Relaxed structures from a DFT study of an extra Ar atom in amorphous TaN

They can include metastable forms, forms that only their symmetry keeps from distorting, and reference structures, such as a clean host or a free molecule. Many lattices were held, and may come from another functional. Learned potentials proposed many of the starting structures, and made any amorphous part.

A cell of the glass after its guest was taken out (56 N and 56 Ta atoms), relaxed in r2SCAN:
112
Lattice="11.1741 0.145 -0.0161 0.1468 11.2452 0.08 -0.0188 0.0754 10.7747" pbc="T T T"
N 7.533 1.487 0.126
N 2.33 1.994 0.132
N 10.026 3.959 0.108
Ta 3.833 3.593 0.311
Ta 10.404 9.32 0.346
Ta 10.347 6.219 0.355
Ta 1.861 8.036 0.391
Ta 7.717 7.997 0.461
Ta 6.861 4.877 0.625
N 3.085 9.988 0.636
Ta 3.609 0.605 0.984
Ta 5.22 9.455 1.058
Ta 7.982 10.834 1.13
N 9.656 7.76 1.547
N 10.684 1.719 1.571
Ta 6.327 2.115 1.582
Ta 1.711 5.141 1.627
N 3.876 5.3 1.607
N 3.815 7.953 1.697
N 5.458 0.142 1.855
N 7.892 3.591 1.858
N 0.815 9.053 1.965
N 6.765 6.323 2.108
Ta 10.055 3.715 2.2
N 7.218 9.11 2.221
Ta 1.634 2.205 2.254
N 10.937 5.557 2.265
Ta 11.264 11.083 2.539
N 1.982 0.267 2.565
N 7.934 0.758 2.704
Ta 2.739 9.48 2.784
Ta 4.16 3.687 2.928
Ta 0.291 7.251 3.109
Ta 9.241 9.034 3.128
Ta 3.776 6.553 3.287
Ta 7.036 4.682 3.443
Ta 4.312 0.522 3.684
N 5.885 2.584 3.664
N 0.448 2.945 3.684
N 2.488 4.895 3.728
Ta 6.826 7.588 3.655
N 9.061 4.256 4.005
N 2.169 7.709 4.056
N 5.107 5.073 4.16
N 10.435 10.251 4.322
Ta 7.345 1.325 4.416
N 4.978 7.872 4.45
Ta 9.162 6.2 4.715
N 3.419 10.256 4.708
N 8.401 8.4 4.879
Ta 2.326 3.063 5.028
N 6.149 11.193 5.001
N 11.163 6.75 5.147
Ta 10.402 3.33 5.179
N 9.269 1.615 5.264
N 7.133 6.217 5.322
N 3.987 1.683 5.483
Ta 2.074 6.034 5.526
Ta 5.217 3.433 5.552
N 1.184 1.383 5.737
Ta 2.002 8.999 5.731
Ta 10.78 0.251 5.792
Ta 4.956 6.246 5.944
Ta 10.263 8.579 5.884
Ta 5.078 9.494 5.904
N 7.028 2.595 6.226
N 0.844 4.038 6.215
N 3.534 4.543 6.204
Ta 2.884 0.253 6.534
Ta 7.417 8.131 6.648
Ta 7.488 4.765 6.695
Ta 5.72 0.85 6.989
Ta 10.78 5.678 6.968
N 0.454 9.598 7.009
N 3.34 9.508 7.213
N 6.719 10.033 7.241
Ta 8.697 2.002 7.329
N 9.496 3.939 7.267
N 5.419 7.788 7.408
N 9.544 11.253 7.426
Ta 0.941 2.379 7.592
N 1.523 6.428 7.567
N 4.966 2.703 7.883
Ta 3.311 7.502 7.942
Ta 4.07 4.499 8.271
N 1.784 0.507 8.381
N 7.205 1.073 8.414
Ta 0.395 8.048 8.503
N 4.552 11.278 8.464
N 2.105 3.688 8.738
Ta 8.959 7.49 8.668
Ta 8.263 10.28 8.735
Ta 6.358 6.336 8.785
Ta 11.138 11.235 8.751
Ta 5.598 9.289 8.946
Ta 3.406 1.734 9.044
N 10.665 6.153 9.045
N 10.782 2.023 9.128
Ta 8.915 4.485 9.186
Ta 2.972 10.122 9.377
Ta 6.546 2.742 9.483
Ta 1.621 5.668 9.55
N 0.913 9.605 9.893
N 5.355 4.796 9.988
N 8.14 6.173 10.27
N 9.529 11.106 10.269
Ta 0.814 3.255 10.378
N 5.762 7.762 10.406
N 6.856 10.045 10.395
N 4.893 1.956 10.595
Ta 9.451 1.916 10.672
Ta 4.148 6.609 10.793

A cell of the glass with one added Ar atom (1 Ar, 56 N and 56 Ta atoms), relaxed in r2SCAN:
113
Lattice="11.1741 0.145 -0.0161 0.1468 11.2452 0.08 -0.0188 0.0754 10.7747" pbc="T T T"
N 9.893 3.957 0.046
N 7.503 1.533 0.132
N 2.315 1.989 0.19
Ta 3.709 3.652 0.228
Ta 10.223 9.133 0.21
Ta 10.238 6.105 0.362
Ta 6.766 5.015 0.538
Ta 1.681 7.886 0.496
Ta 7.475 8.049 0.473
Ta 4.725 9.333 0.6
Ta 8.059 10.828 1.065
Ta 3.824 0.99 1.248
N 9.299 7.61 1.296
N 10.627 1.904 1.427
Ta 6.415 2.311 1.599
N 3.778 5.25 1.562
N 3.583 7.916 1.598
Ta 1.591 5.078 1.728
N 7.857 3.854 1.833
N 0.308 8.652 1.893
N 6.662 6.476 1.998
Ta 1.389 2.412 2.122
Ta 9.884 3.825 2.22
N 7.517 9.336 2.321
N 4.613 10.543 2.348
N 10.767 5.642 2.542
Ar 1.577 10.823 2.529
N 7.949 0.991 2.665
Ta 4.152 3.62 2.884
Ta 9.639 9.168 2.923
Ta 9.872 0.89 3.128
N 3.038 1.829 3.196
Ta 3.72 6.394 3.24
Ta 0.598 7.187 3.257
Ta 6.983 4.835 3.433
Ta 3.731 9.101 3.401
Ta 7.012 7.791 3.493
N 5.91 2.559 3.703
N 0.177 2.652 3.687
Ta 4.61 0.67 3.84
N 2.454 4.719 3.764
N 5.066 5.033 4.107
N 2.335 7.651 4.219
N 8.714 4.15 4.307
N 5.066 7.894 4.274
Ta 9.398 6.182 4.372
N 10.522 10.347 4.372
Ta 7.377 1.363 4.576
N 8.689 8.282 4.653
N 3.443 10.418 4.877
Ta 2.425 2.922 5.062
N 6.336 11.151 5.084
N 9.34 1.467 5.165
Ta 10.307 3.359 5.247
N 7.165 6.332 5.154
N 0.097 6.568 5.244
Ta 5.276 3.406 5.529
Ta 2.137 5.872 5.588
N 4.125 1.68 5.703
N 1.355 1.261 5.78
Ta 10.385 8.529 5.822
Ta 2.068 8.936 5.829
Ta 10.868 0.21 5.898
Ta 5.01 6.16 5.891
Ta 5.213 9.508 5.864
N 7.089 2.636 6.245
N 0.891 3.95 6.168
N 3.599 4.44 6.195
Ta 7.7 4.765 6.375
Ta 7.551 8.054 6.467
Ta 2.99 0.185 6.615
Ta 5.823 0.843 7.047
Ta 10.797 5.642 6.961
N 0.449 9.562 7.082
N 9.518 3.935 7.238
N 3.511 9.436 7.246
N 6.83 9.967 7.192
Ta 8.765 1.948 7.319
N 5.501 7.709 7.262
N 9.575 11.211 7.476
Ta 1.012 2.279 7.593
N 1.535 6.331 7.591
Ta 3.319 7.406 7.816
N 4.972 2.64 7.999
Ta 3.995 4.387 8.231
N 1.791 0.413 8.409
N 4.624 11.257 8.442
N 7.263 1.079 8.469
Ta 0.402 7.981 8.533
Ta 6.264 6.225 8.613
Ta 8.921 7.478 8.643
Ta 8.221 10.284 8.746
N 2.113 3.622 8.814
Ta 5.61 9.21 8.775
Ta 11.141 11.167 8.823
N 10.755 1.992 9.046
N 10.596 6.11 9.039
Ta 8.87 4.508 9.112
Ta 3.428 1.562 9.175
Ta 2.846 9.91 9.212
Ta 6.54 2.777 9.489
Ta 1.567 5.615 9.566
N 5.272 4.814 9.898
N 0.91 9.494 9.988
N 7.993 6.224 10.1
N 5.621 7.694 10.245
N 9.55 11.07 10.273
Ta 0.702 3.216 10.367
N 6.65 10.027 10.475
Ta 9.395 1.888 10.57
N 4.962 2.031 10.668
Ta 4.037 6.532 10.71
N 3.473 10.91 10.778

A cell of the glass after its guest was taken out (56 N and 56 Ta atoms), relaxed in r2SCAN:
112
Lattice="11.1741 0.145 -0.0161 0.1468 11.2452 0.08 -0.0188 0.0754 10.7747" pbc="T T T"
N 7.492 1.529 0.13
N 9.904 3.971 0.05
N 2.297 1.987 0.166
Ta 3.701 3.643 0.222
Ta 10.262 9.171 0.243
Ta 10.274 6.132 0.362
Ta 6.781 5.012 0.537
Ta 1.701 7.925 0.527
Ta 7.51 8.049 0.489
Ta 4.745 9.329 0.599
Ta 8.065 10.831 1.074
Ta 3.768 0.964 1.265
N 9.371 7.641 1.329
N 10.556 1.873 1.439
Ta 6.388 2.293 1.593
N 3.766 5.232 1.562
N 3.608 7.898 1.588
Ta 1.589 5.035 1.734
N 7.845 3.828 1.834
N 0.401 8.798 1.933
N 6.716 6.468 2.02
Ta 1.341 2.279 2.111
Ta 9.872 3.802 2.22
N 7.529 9.334 2.33
N 4.561 10.534 2.352
N 10.762 5.612 2.539
N 7.96 0.983 2.664
Ta 4.117 3.6 2.885
Ta 9.678 9.198 2.94
Ta 9.898 0.857 3.16
N 2.988 1.785 3.206
Ta 3.706 6.394 3.228
Ta 0.577 7.183 3.216
Ta 6.962 4.808 3.429
Ta 3.651 9.111 3.382
Ta 7.006 7.81 3.507
N 0.17 2.641 3.681
N 5.91 2.562 3.698
Ta 4.592 0.671 3.84
N 2.447 4.731 3.764
N 5.05 5.027 4.095
N 2.306 7.635 4.208
N 5.038 7.932 4.239
N 8.705 4.147 4.308
Ta 9.401 6.17 4.373
N 10.6 10.334 4.396
Ta 7.376 1.347 4.564
N 8.697 8.283 4.646
N 3.409 10.426 4.862
Ta 2.413 2.925 5.056
N 7.164 6.33 5.136
N 6.325 11.137 5.072
N 9.343 1.458 5.168
N 0.085 6.59 5.228
Ta 10.301 3.365 5.258
Ta 5.266 3.405 5.522
Ta 2.13 5.893 5.577
N 4.118 1.683 5.7
N 1.351 1.28 5.79
Ta 2.038 8.961 5.804
Ta 10.888 0.216 5.918
Ta 5.009 6.161 5.88
Ta 10.371 8.531 5.853
Ta 5.2 9.506 5.851
N 7.084 2.632 6.231
N 0.888 3.964 6.162
N 3.592 4.45 6.192
Ta 7.698 4.761 6.359
Ta 7.551 8.06 6.464
Ta 2.983 0.189 6.609
Ta 5.823 0.834 7.037
Ta 10.8 5.653 6.961
N 0.452 9.563 7.097
N 9.512 3.941 7.235
N 5.496 7.716 7.249
N 3.474 9.433 7.218
N 6.831 9.963 7.188
Ta 8.76 1.948 7.307
N 9.584 11.217 7.486
Ta 1.02 2.297 7.599
N 1.538 6.341 7.587
Ta 3.328 7.408 7.803
N 4.973 2.636 7.994
Ta 4.015 4.391 8.226
N 1.796 0.416 8.413
N 4.625 11.239 8.429
N 7.258 1.078 8.463
Ta 0.402 7.982 8.549
Ta 6.265 6.238 8.62
Ta 8.92 7.485 8.652
Ta 8.233 10.294 8.749
N 2.142 3.632 8.821
Ta 5.643 9.193 8.782
Ta 11.155 11.18 8.833
N 10.603 6.118 9.039
N 10.762 2.01 9.051
Ta 8.879 4.517 9.111
Ta 3.436 1.55 9.173
Ta 2.853 9.899 9.198
Ta 6.53 2.777 9.493
Ta 1.588 5.627 9.564
N 5.282 4.809 9.907
N 0.925 9.502 9.982
N 8.013 6.228 10.118
N 5.652 7.679 10.26
N 9.559 11.084 10.283
Ta 0.708 3.24 10.357
N 6.67 10.02 10.489
Ta 9.381 1.905 10.559
N 4.94 2.016 10.67
Ta 4.047 6.529 10.713
N 3.484 10.887 10.767

A cell of the glass after its guest was taken out (56 N and 56 Ta atoms), relaxed in r2SCAN:
112
Lattice="11.1741 0.145 -0.0161 0.1468 11.2452 0.08 -0.0188 0.0754 10.7747" pbc="T T T"
N 7.506 1.493 0.137
N 2.317 1.948 0.148
N 9.96 3.954 0.062
Ta 3.806 3.611 0.285
Ta 10.364 6.141 0.342
Ta 10.349 9.172 0.288
Ta 1.781 7.961 0.436
Ta 7.659 7.976 0.48
Ta 6.822 4.935 0.573
N 2.89 10.004 0.692
Ta 3.651 0.547 0.926
Ta 5.207 9.502 0.953
Ta 8.002 10.821 1.122
N 10.545 1.785 1.444
N 9.577 7.652 1.471
Ta 6.303 2.162 1.587
N 3.782 5.298 1.601
Ta 1.637 5 1.722
N 3.781 7.995 1.698
N 7.83 3.703 1.842
N 5.492 0.14 1.867
N 6.744 6.388 2.049
N 0.613 9.01 2.028
Ta 1.443 2.168 2.129
Ta 9.873 3.713 2.195
N 7.342 9.195 2.237
N 10.798 5.503 2.472
N 7.992 0.96 2.682
Ta 2.63 9.438 2.706
Ta 4.112 3.658 2.929
Ta 9.619 9.172 2.996
Ta 0.452 7.167 3.105
Ta 9.903 0.807 3.192
Ta 3.768 6.559 3.264
N 2.919 2.034 3.453
Ta 6.972 4.729 3.462
N 0.099 2.582 3.601
Ta 6.918 7.71 3.56
Ta 4.315 0.501 3.674
N 5.847 2.549 3.674
N 2.461 4.819 3.791
N 5.062 5.071 4.122
N 2.214 7.695 4.075
N 8.72 4.098 4.333
N 5.049 7.847 4.356
N 10.671 10.269 4.419
Ta 7.264 1.284 4.525
Ta 9.347 6.129 4.477
N 3.367 10.255 4.626
N 8.613 8.351 4.658
N 6.155 11.107 4.99
N 9.292 1.409 5.146
Ta 2.462 3.026 5.178
Ta 10.327 3.307 5.233
N 7.204 6.292 5.177
N 11.219 6.785 5.168
Ta 2.1 6.012 5.543
Ta 5.278 3.43 5.558
N 4.131 1.636 5.654
Ta 1.999 9.011 5.723
N 1.32 1.348 5.781
Ta 10.919 0.214 5.913
Ta 4.992 6.245 5.896
Ta 10.308 8.546 5.886
Ta 5.113 9.457 5.851
N 0.86 3.998 6.143
N 7.082 2.564 6.19
N 3.603 4.549 6.237
Ta 7.704 4.735 6.387
Ta 7.518 8.103 6.504
Ta 2.943 0.205 6.581
Ta 10.795 5.645 6.929
Ta 5.76 0.815 6.997
N 0.484 9.533 7.083
N 9.511 3.91 7.224
N 3.345 9.453 7.191
N 6.785 9.997 7.2
Ta 8.732 1.917 7.28
N 5.488 7.776 7.33
N 9.601 11.202 7.471
Ta 0.961 2.311 7.586
N 1.536 6.384 7.572
N 5.02 2.714 7.92
Ta 3.318 7.484 7.883
Ta 4.039 4.459 8.277
N 1.81 0.461 8.437
N 7.263 1.061 8.434
N 4.559 11.257 8.423
Ta 0.373 7.969 8.525
Ta 8.946 7.45 8.632
N 2.087 3.65 8.733
Ta 6.291 6.341 8.702
Ta 8.273 10.248 8.714
Ta 11.182 11.16 8.824
Ta 5.615 9.266 8.891
N 10.636 6.067 9.01
Ta 3.417 1.717 9.061
N 10.771 1.997 9.074
Ta 8.9 4.482 9.119
Ta 6.548 2.728 9.476
Ta 3.026 10.115 9.462
Ta 1.624 5.62 9.55
N 0.929 9.477 9.887
N 5.312 4.838 9.954
N 8.073 6.173 10.172
N 5.732 7.723 10.324
N 9.571 11.042 10.311
Ta 0.749 3.239 10.361
N 6.869 10.011 10.377
Ta 9.397 1.873 10.555
N 4.899 1.976 10.591
Ta 4.102 6.619 10.779

A cell of the glass with one added Ar atom (1 Ar, 56 N and 56 Ta atoms), relaxed in r2SCAN:
113
Lattice="10.9836 0.1176 -0.1858 0.1194 11.182 0.0872 -0.1883 0.0863 11.0105" pbc="T T T"
Ta 9.439 3.429 -0.084
N 3.103 3.551 -0.007
N 5.692 6.676 0.079
N 1.496 9.821 0.105
Ta 4.684 10.98 0.293
Ta 7.381 5.6 0.486
N 2.206 5.881 0.534
Ta 1.328 0.664 0.622
N 10.292 1.581 0.565
N 9.312 6.573 0.679
N 8.533 10.133 0.684
Ta 4.36 5.168 0.779
N 5.817 1.32 0.916
Ta 1.261 4.126 1.189
Ta 4.726 8.107 1.218
Ta 3.632 2.104 1.414
N 8.214 3.947 1.464
Ta 0.444 6.91 1.492
Ta 6.331 3.162 1.599
N 10.671 8.959 1.558
Ta 10.148 10.931 1.622
N 5.699 9.766 1.675
Ta 8.738 8.237 1.793
N 3.111 11.206 1.86
N 1.549 2.315 2.161
Ta 1.747 9.338 2.204
Ta 7.3 10.939 2.17
N 4.449 3.829 2.431
N 4.376 6.542 2.457
N 7.515 6.62 2.47
Ta 10.49 2.267 2.649
Ta 9.333 5.247 2.638
N 0.472 5.194 2.736
N 8.866 0.908 2.781
Ta 5.912 5.412 3.281
Ta 4.535 10.541 3.321
N 1.461 7.675 3.373
N 7.881 9.534 3.495
N 5.965 0.641 3.672
Ta 2.105 0.866 3.671
N 6.603 3.52 3.75
N 9.296 3.43 3.913
Ta 4.744 2.425 4.046
Ta 3.591 7.66 3.952
Ta 7.692 1.859 4.147
N 2.638 9.771 4.064
Ta 8.261 7.626 4.397
N 0.185 1.209 4.55
Ta 1.086 6.003 4.506
Ta 9.735 10.786 4.469
N 9.498 6.007 4.643
N 2.793 2.504 4.684
N 5.169 9 4.705
N 3.025 5.714 4.952
N 6.657 6.349 5.06
N 9.853 8.772 5.093
Ta 7.933 4.529 5.188
Ta 0.956 8.84 5.243
Ta 6.772 10.373 5.231
N 0.513 4.31 5.477
Ta 10.317 2.772 5.687
Ta 4.94 5.309 5.912
Ta 3.559 9.882 5.912
Ta 2.352 3.843 6.077
Ta 0.74 0.139 6.328
N 0.822 7.001 6.321
Ta 3.345 1.353 6.384
Ta 5.928 7.888 6.393
Ta 10.309 5.563 6.611
Ta 8.536 0.733 6.684
N 6.307 3.913 6.731
Ta 5.988 1.929 6.829
Ta 2.912 7.006 6.76
N 5.174 11.091 6.862
N 1.328 2.228 6.952
N 8.345 5.32 7.014
Ta 9.136 9.083 6.982
N 3.462 4.923 7.435
N 4.169 8.505 7.442
N 0.351 9.55 7.414
N 9.726 2.062 7.634
N 2.594 10.97 7.578
N 5.79 6.279 7.934
Ta 8.126 3.465 8.03
N 9.624 7.368 8.132
Ta 6.814 10.498 8.09
N 4.481 2.287 8.312
Ta 7.802 6.51 8.346
N 0.614 5.283 8.4
Ta 0.656 7.763 8.358
Ta 0.26 3.167 8.579
N 8.881 10.53 8.558
Ta 5.174 4.365 8.672
Ta 4.144 10.201 8.681
N 2.596 7.041 8.879
Ta 1.337 10.477 9.143
Ta 4.56 7.34 9.296
Ta 9.792 1.051 9.525
Ta 2.396 5.009 9.514
N 0.902 1.353 9.65
Ta 2.862 2.141 9.552
N 5.737 11.141 9.716
N 8.034 2.153 9.839
N 8.227 5.029 9.752
Ta 10.194 5.878 9.823
Ta 6.099 1.998 9.884
Ar 7.192 8.628 10.058
Ta 10.125 9.491 10.342
N 0.169 7.541 10.45
N 4.102 9.086 10.397
N 0.183 3.955 10.49
N 5.742 4.056 10.681
Ta 2.193 8.081 10.711

A cell of the glass after its guest was taken out (56 N and 56 Ta atoms), relaxed in r2SCAN:
112
Lattice="10.9836 0.1176 -0.1858 0.1194 11.182 0.0872 -0.1883 0.0863 11.0105" pbc="T T T"
N 3.114 3.616 -0.003
N 5.795 6.747 0.049
N 1.81 9.938 0.214
Ta 4.639 11.037 0.265
Ta 7.454 5.644 0.448
N 10.298 1.578 0.471
N 2.132 5.948 0.495
N 8.262 9.778 0.514
Ta 1.326 0.696 0.626
Ta 4.424 5.199 0.746
N 9.54 6.3 0.827
N 5.736 1.38 0.87
Ta 1.307 4.141 1.16
Ta 4.787 8.139 1.181
Ta 9.986 10.829 1.244
Ta 3.609 2.151 1.44
N 8.225 3.943 1.419
Ta 6.35 3.182 1.566
Ta 0.477 6.958 1.551
Ta 8.773 8.106 1.742
N 5.595 9.85 1.702
N 10.632 8.996 1.841
N 2.987 0.118 1.888
N 1.518 2.326 2.179
Ta 7.336 10.776 2.185
Ta 1.661 9.425 2.275
N 4.477 3.848 2.441
N 4.424 6.581 2.438
N 7.57 6.536 2.491
Ta 10.477 2.163 2.598
N 8.898 0.793 2.652
N 0.556 5.179 2.721
Ta 9.439 5.163 2.669
Ta 5.895 5.38 3.273
N 1.514 7.687 3.415
Ta 4.525 10.589 3.354
N 7.901 9.417 3.469
N 6.003 0.611 3.699
Ta 2.15 0.957 3.714
N 6.662 3.489 3.726
N 9.31 3.361 3.884
Ta 3.621 7.663 3.954
Ta 7.726 1.785 4.1
Ta 4.759 2.477 4.061
N 2.587 9.851 4.108
Ta 8.231 7.551 4.381
Ta 9.795 10.722 4.35
N 0.163 1.113 4.533
Ta 1.114 5.991 4.518
N 9.508 5.969 4.64
N 5.133 9.031 4.69
N 2.823 2.566 4.784
N 3.026 5.683 4.978
N 9.88 8.714 4.995
N 6.649 6.301 5.059
Ta 7.943 4.505 5.245
Ta 0.984 8.796 5.305
Ta 6.776 10.333 5.297
N 0.491 4.304 5.449
Ta 10.321 2.759 5.68
Ta 4.947 5.273 5.904
Ta 3.536 9.902 5.947
Ta 2.26 3.836 6.242
Ta 5.883 7.85 6.349
Ta 0.67 0.123 6.418
Ta 3.329 1.375 6.445
N 0.854 6.954 6.362
Ta 10.309 5.542 6.644
Ta 8.541 0.73 6.707
N 6.336 3.872 6.707
Ta 6.017 1.867 6.827
Ta 2.935 7.003 6.779
N 1.25 2.167 6.937
Ta 9.377 9.187 6.89
N 5.202 11.048 6.853
N 8.358 5.475 7.036
N 3.478 4.95 7.444
N 4.178 8.528 7.432
N 0.404 9.503 7.508
N 9.71 2.158 7.627
N 2.574 11.029 7.665
N 5.789 6.24 7.902
Ta 8.155 3.582 7.99
N 9.629 7.541 8.136
Ta 6.833 10.243 8.149
N 4.52 2.248 8.3
Ta 7.733 6.812 8.444
Ta 0.709 7.685 8.413
N 8.87 10.607 8.516
Ta 0.259 3.28 8.603
N 0.586 5.439 8.568
Ta 5.2 4.363 8.671
Ta 4.144 10.218 8.705
N 2.683 7.09 8.905
Ta 1.313 10.473 9.245
Ta 4.669 7.392 9.282
Ta 9.91 0.999 9.412
Ta 2.518 5.052 9.456
Ta 2.889 2.19 9.557
N 0.966 1.452 9.661
N 8.157 5.069 9.694
N 5.772 11.081 9.722
N 8.064 2.13 9.753
Ta 10.054 6.067 9.771
Ta 6.151 1.947 9.854
Ta 9.158 9.106 9.951
N 4.098 9.098 10.413
N 0.003 7.742 10.499
N -0.002 4.07 10.591
N 5.768 4.048 10.654
Ta 2.19 8.126 10.746
Ta 9.179 3.455 10.859

A cell of the glass after its guest was taken out (56 N and 56 Ta atoms), relaxed in r2SCAN:
112
Lattice="10.9836 0.1176 -0.1858 0.1194 11.182 0.0872 -0.1883 0.0863 11.0105" pbc="T T T"
Ta 9.261 3.449 -0.034
N 1.437 9.739 0.182
Ta 7.075 5.544 0.256
Ta 4.597 10.955 0.308
N 8.446 9.984 0.54
N 10.18 1.558 0.592
N 2.24 5.842 0.565
Ta 1.213 0.609 0.654
Ta 4.268 5.079 0.813
N 9.559 6.275 0.839
N 5.703 1.293 0.949
Ta 5.453 7.808 1.129
Ta 1.289 4.045 1.151
Ta 3.553 2.068 1.406
Ta 8.651 8.065 1.41
N 8.09 4.081 1.478
Ta 0.564 6.866 1.566
N 10.569 8.85 1.555
Ta 9.964 10.829 1.598
Ta 6.283 3.099 1.655
N 5.622 9.697 1.704
N 3.027 11.153 1.888
N 7.096 6.862 2.099
Ta 7.241 10.924 2.148
N 1.493 2.24 2.169
Ta 1.6 9.359 2.267
N 4.361 6.593 2.37
N 4.393 3.783 2.45
Ta 10.441 2.222 2.661
Ta 9.438 5.137 2.666
N 8.854 0.872 2.827
N 0.551 5.089 2.767
Ta 5.919 5.447 3.213
Ta 4.535 10.571 3.282
N 1.424 7.66 3.427
N 8.032 9.505 3.369
N 5.952 0.616 3.707
Ta 2.065 0.867 3.713
N 6.586 3.539 3.78
Ta 3.573 7.611 3.947
N 9.269 3.402 3.956
Ta 4.712 2.425 4.062
N 2.633 9.752 4.064
Ta 7.655 1.839 4.179
Ta 8.324 7.672 4.327
Ta 9.741 10.777 4.5
N 0.142 1.174 4.593
Ta 1.026 5.985 4.565
N 9.548 6.028 4.614
N 5.13 9.022 4.62
N 2.732 2.534 4.677
N 3.015 5.75 4.969
N 6.71 6.406 4.958
N 9.872 8.751 5.102
Ta 7.921 4.596 5.224
Ta 0.977 8.818 5.295
Ta 6.757 10.378 5.312
N 0.474 4.329 5.596
Ta 10.296 2.766 5.746
Ta 4.937 5.346 5.88
Ta 3.541 9.905 5.921
Ta 2.348 3.869 6.1
Ta 5.923 7.9 6.269
Ta 0.728 0.124 6.389
Ta 3.305 1.402 6.371
N 0.856 6.999 6.391
N 6.294 3.905 6.718
Ta 10.234 5.605 6.7
Ta 8.537 0.718 6.771
Ta 2.97 7.048 6.814
N 5.298 11.036 6.758
Ta 5.995 1.891 6.903
N 1.278 2.24 6.981
N 8.273 5.496 7.069
Ta 9.297 9.078 7.055
N 4.223 8.607 7.37
N 3.521 4.876 7.458
N 0.413 9.532 7.512
N 2.589 10.995 7.562
N 9.688 2.111 7.709
N 5.749 6.36 7.807
Ta 8.135 3.59 7.961
N 9.635 7.37 8.208
Ta 6.93 10.214 8.22
N 4.387 1.968 8.344
N 0.614 5.349 8.541
Ta 0.727 7.684 8.451
Ta 0.236 3.234 8.628
Ta 7.628 6.821 8.578
N 9.014 10.514 8.63
Ta 4.323 10.706 8.635
Ta 5.281 4.554 8.708
N 2.747 7.073 8.919
Ta 4.793 7.653 9.234
Ta 1.554 10.347 9.243
Ta 2.561 4.999 9.412
Ta 9.75 1.033 9.578
N 0.796 1.254 9.621
Ta 2.772 2.018 9.582
N 8.157 5.002 9.687
Ta 6.088 1.9 9.848
Ta 10.078 5.961 9.811
N 8.007 2.179 9.87
N 5.996 11.011 9.886
N 3.592 9.426 9.988
Ta 10.153 9.424 10.288
N 0.271 7.483 10.516
N 6.558 7.607 10.451
N -0.063 4 10.605
N 5.694 3.937 10.702
Ta 2.342 8.028 10.792
N 2.871 3.585 10.941

A cell of the glass after its guest was taken out (56 N and 56 Ta atoms), relaxed in r2SCAN:
112
Lattice="10.9836 0.1176 -0.1858 0.1194 11.182 0.0872 -0.1883 0.0863 11.0105" pbc="T T T"
Ta 9.33 3.433 -0.098
N 3.098 3.563 -0.023
N 5.679 6.686 0.129
N 1.569 9.802 0.108
N 8.342 9.967 0.33
Ta 4.595 11.011 0.283
Ta 7.388 5.645 0.428
N 2.211 5.871 0.537
N 10.174 1.54 0.584
Ta 1.204 0.613 0.662
N 9.586 6.208 0.745
Ta 4.35 5.176 0.788
N 5.784 1.337 0.896
Ta 1.297 4.067 1.169
Ta 4.727 8.137 1.209
Ta 8.7 8.116 1.341
Ta 3.547 2.115 1.445
N 10.638 8.883 1.408
N 8.169 3.951 1.461
Ta 0.527 6.862 1.506
Ta 6.312 3.172 1.594
Ta 9.893 10.779 1.616
N 5.719 9.777 1.652
N 3.054 11.216 1.888
Ta 7.178 11.049 2.092
N 1.497 2.261 2.175
Ta 1.68 9.331 2.182
N 4.417 3.827 2.433
N 7.564 6.649 2.385
N 4.38 6.568 2.456
Ta 9.376 5.205 2.644
Ta 10.437 2.208 2.665
N 0.533 5.137 2.724
N 8.825 0.908 2.83
N 8.374 9.483 3.023
Ta 5.922 5.438 3.267
Ta 4.54 10.518 3.281
N 1.423 7.681 3.377
N 6.001 0.616 3.653
Ta 2.096 0.866 3.691
N 6.592 3.53 3.744
N 9.273 3.424 3.932
Ta 3.575 7.701 3.932
Ta 4.742 2.427 4.047
N 2.597 9.788 4.042
Ta 7.684 1.868 4.205
Ta 8.276 7.651 4.258
Ta 1.094 5.987 4.508
Ta 9.659 10.753 4.516
N 0.151 1.183 4.568
N 9.492 6.047 4.605
N 2.777 2.524 4.686
N 5.175 9.022 4.68
N 3.037 5.74 4.952
N 6.676 6.439 4.997
N 9.78 8.74 5.139
Ta 7.921 4.587 5.196
Ta 0.921 8.848 5.255
N 0.481 4.324 5.499
Ta 6.5 10.63 5.508
Ta 10.285 2.775 5.73
Ta 4.952 5.359 5.895
Ta 3.535 9.919 5.883
Ta 2.332 3.866 6.082
N 0.857 7.006 6.3
Ta 0.725 0.149 6.35
Ta 3.295 1.389 6.393
Ta 5.984 7.939 6.352
Ta 10.264 5.604 6.631
N 6.309 3.93 6.687
Ta 8.482 0.672 6.803
Ta 2.974 7.046 6.764
N 5.09 11.191 6.835
Ta 5.943 1.984 6.899
N 1.287 2.252 6.976
N 8.298 5.45 7.018
Ta 8.979 9.058 7.008
N 3.471 4.926 7.415
N 4.252 8.584 7.402
N 0.407 9.554 7.421
N 2.621 10.97 7.58
N 9.681 2.083 7.665
N 5.783 6.284 7.858
Ta 8.155 3.575 7.98
N 9.719 7.289 8.01
Ta 0.699 7.766 8.311
N 4.463 2.275 8.351
N 0.654 5.318 8.448
Ta 7.726 6.786 8.465
Ta 0.234 3.219 8.616
Ta 4.311 10.294 8.614
Ta 5.186 4.412 8.675
N 8.952 10.491 8.65
N 2.712 7.096 8.848
Ta 1.403 10.505 9.158
Ta 4.758 7.4 9.33
Ta 2.515 5.035 9.444
Ta 7.31 9.707 9.541
Ta 9.814 1.041 9.569
Ta 2.842 2.129 9.581
N 0.884 1.383 9.676
N 8.171 5.045 9.694
Ta 10.11 5.941 9.705
N 5.877 11.073 9.715
N 8.023 2.173 9.809
Ta 6.101 2.002 9.884
Ta 10.258 9.425 10.254
N 0.227 7.468 10.405
N 4.09 9.139 10.369
N 0.017 4.023 10.573
N 5.727 4.045 10.678
Ta 2.249 8.057 10.684
